First-principles data

compound; space group; method; remark; energy relative to the composition-weighted average of SnGe3Se4 and SnGe3S4 in their Pm forms [meV/atom]
SnGe3Se2S2; Pm; revPBE; doubtful: it includes the strain energy of another functional's geometry; -1.441